Simulation summary

## trigonal Sr2MgAg6 [P-3m1]
DFT-r2SCAN results
average net Bader charge per Sr atom: 1.37 e
average net Bader charge per Mg atom: 1.32 e
average net Bader charge per Ag atom: -0.68 e

## tetragonal SrRh2SnBi [P4/nmm]
DFT-r2SCAN results
electric field gradient V_zz at Bi: -10.7 ×10²¹ V/m²
asymmetry parameter η of the Bi EFG tensor: 0.00
Bi NQCC (absolute value): 109 MHz
highest NQR transition frequency for Bi: 18.1 MHz

## monoclinic C8H2Cu2N12O [C2/c]
DFT-HSE06 results
theoretical VBM–CBM gap: 3.46 eV

## orthorhombic La(CN2)F [Cmcm]
r²SCAN+SOC results
spin-splitting energy ΔE (VB): 0.00 meV
VB spin-splitting coefficient α: 0.00 eV Å
energy separation of the spin-split conduction bands: 0.00 meV
linear spin-splitting coefficient of the conduction band: 0.00 eV Å

## Mg2IrCu [Fm-3m]
DFT-r2SCAN results
shear modulus μ: 30.4 GPa
E: 83.8 GPa
transverse contraction ratio: 0.38
mass density: 8.53 g/cm³
bulk modulus of elasticity: 115 GPa
universal anisotropy factor A_U: 34

## Rb4PbU3S12 [Im-3m]
r²SCAN+rVV10 results
first-neighbor distance r(U–S): 2.43 Å
first-neighbor distance r(Pb–S): 2.78 Å
first-neighbor distance r(Rb–S): 3.68 Å

## orthorhombic LiBaEuO3 [Cmcm]
r²SCAN shifted to the HSE06 gap results
refractive index n along [100] at λ = 589 nm: 1.95
refractive index n_b at 589 nm: 1.87
refractive index along the c axis at 589 nm: 1.88

## hexagonal NdTa7O19 [P-6c2]
DFT-r2SCAN results
ab-plane hole mass: 13 mₑ
hole effective mass along [001]: 7.4 mₑ

## orthorhombic TcOF2 [Pnna]
DFT-r2SCAN results
first-neighbor distance r(Tc–O): 1.84 Å
first-neighbor distance r(Tc–F): 2.01 Å

## orthorhombic RuRhP [Pnma]
DFT-HSE06 results
theoretical VBM–CBM gap: 0.00 eV

## Ta3NbSe2 [P4mm]
r²SCAN+rVV10 results
volume-normalised absorption cross-section of a small spherical particle in water over 400–700 nm: 15 μm²/μm³
volume-normalised absorption cross-section of a small spherical particle in water over 700–1350 nm: 4.4 μm²/μm³

## CsBaInF6 [Imma]
DFT-r2SCAN results
effective mass of electrons: 0.65 mₑ

## orthorhombic ScB2C2 [Pbam]
DFT-r2SCAN results
3d-projected local density of states at the Fermi level per eV per scandium atom: 0.52
2p-projected local density of states at the Fermi level per eV per boron atom: 0.085
2p-projected local density of states at the Fermi level per eV per carbon atom: 0.089

## triclinic Sr4MnN4 [P-1]
DFT-r2SCAN results
effective mass of electrons: 1.70 mₑ

## monoclinic LiAc3Cr2O9 [C2]
r²SCAN+U results
maximum spin moment within an atomic sphere: 1.59 μ_B

## cubic MgFe5 [F-43m]
DFT-r2SCAN results
formation energy: 0.19 eV per atom